[r2SCAN] AlZrMgSc (F-43m, no. 216): reflectivity at 450 nm = 54 %, reflectivity at 550 nm = 55 %, reflectivity at 633 nm = 58 %, reflectivity at 650 nm = 60 %